Computed values

Q: What does r2SCAN+rVV10 give for H incorporated on the S sublattice (HS) in galena (PbS) (space group Fm-3m)?
A: The distance between H and its nearest neighbor Pb in the +1 charge state is 2.25 Å and the magnitude of the H displacement from its lattice site for defect charge +1 is 0.93 Å.